Simulation summary

compound & space group & experimental value & method & remark & energy of formation [eV per atom] \\
\hline
Ba$_{4}$Cu$_{2}$O$_{3}$S$_{3}$ & Cm & - & MACE-MPA-0 (machine-learned potential) & - & -1.64 \\
MgCd$_{2}$STe$_{2}$ & Imm2 & - & LDA & - & -0.62 \\
Ta$_{4}$O$_{5}$S$_{5}$ & P$\bar{1}$ & - & PBE & - & -1.64 \\
RuMoCN & P-6m2 & - & PBEsol & - & 0.16 \\
CoPtPdRu & Pmmm & - & PBE & - & 0.15 \\
B4N3As & P3m1 & - & LDA & - & -0.64 \\
Na$_{3}$PAs$_{2}$Cl$_{2}$ & Fmm2 & - & PBEsol & - & -0.70 \\
Al$_{6}$TeO$_{12}$ & R$\bar{3}$ & - & MS2 & doubtful: it includes the strain energy of another functional's geometry & -2.58 \\
TaPtS$_{2}$Se$_{2}$ & C2/m & - & r2SCAN+rVV10 & - & -0.65 \\
ordered Hf$_{0.5}$Ti$_{0.5}$B & Pmc2$_{1}$ & - & rSCAN & doubtful: it includes the strain energy of another functional's geometry & -0.84 \\
SrLiSn & P6$_{3}$/mmc & - & PBEsol & - & -0.58 \\
AgGaTe$_{2}$ & R$\bar{3}$m & AgGaTe2 (I-42d): formation enthalpy = -0.3633 eV/atom & PBEsol & - & -0.13 \\